Ga7AlAs8 (No. 216), substitutional Ge impurity at the As site, ordered-alloy host, Wyckoff position 16e, coordinated by 4 Ga atoms (mean bond length 2.46 Å) | DD-RSH-CAM | r_min(Ge–Ga), charge state q = 0 2.42 Å | distance of the Ge atom from the lattice site, charge 0 0.03 Å